Crystal & Space group & Method & Charge gap of the paramagnetic DMFT solution [eV] & Maximum instantaneous local moment along a single axis (DMFT) [μB] & Long-time local moment from DMFT [μB] \\
\hline
kagome Fe3Sn2 & R-3m & r2SCAN+DMFT at 600 K with a fixed double counting, paramagnetic & 0.0 & 2.26 & 1.64 \\